First-principles data

Calculations on Tl2HfBr5I (I4mm) with TASK yield a mean electron mass of 1.27 electron masses.
Calculations on CsMg2Cd2As3 (P4mm) with WC (remark: doubtful) yield a mean electron mass of 0.17 electron masses.
With HSE06, we obtain for CdInAsTe (R3m) a mean electron mass of 0.03 electron masses.
Calculations on Mn3WO6 (R-3) with r²SCAN (remark: not the ground state; doubtful) yield a mean electron mass of 1.84 electron masses.
With vdW-DF2, we obtain for tellurite (tellurium(IV) oxide) (at 2 gigapascals) a mean electron mass of 0.54 electron masses.
With GLLB-SC, we obtain for Ta3NbO10 (Cm) (remark: doubtful) a mean electron mass of 0.60 electron masses.
With r²SCAN, we obtain for AgLiWO4 (I-4) a mean electron mass of 0.70 electron masses.
Calculations on Sr2Sc2O5 (P4/mmm) (on the lattice of Sr2Lu2O5) with HISS yield a mean electron mass of 0.79 electron masses.
With HSE06+D3, we obtain for Al6Se5S (P3m1) (biaxially strained by -3% in the (0001) plane) (remark: doubtful) a mean electron mass of 0.54 electron masses.
Calculations on HfTeSe4 (C2/m) with r2SCAN+D3(BJ) yield a mean electron mass of 0.15 electron masses.
Calculations on SnHgZn2S4 (I-42m) (-1% biaxial strain in the (001) plane) with HSE06 (remark: doubtful) yield a mean electron mass of 0.83 electron masses.
With r²SCAN, we obtain for C18H10Cl2O2S2 (P-1) (+1.5% uniaxial deformation along [100]) a mean electron mass of 5.15 electron masses.
With SCAN+rVV10, we obtain for YScRh2Te2 (P-4m2) a mean electron mass of 0.14 electron masses.
With r²SCAN, we obtain for LaAuS2 (Pc) a mean electron mass of 0.55 electron masses.
Calculations on Na2ZnBr4 (Cmmm) (biaxially strained by +2% in the (001) plane) with GLLB-SC yield a mean electron mass of 0.52 electron masses.
Calculations on In2O3 (Pbcn) (+2.4% shear strain between [001] and [010]) with r²SCAN yield a mean electron mass of 0.17 electron masses. Experiment gives unstrained In2O3 (cubic, Ia-3) an electron mass of 0.3 m_e.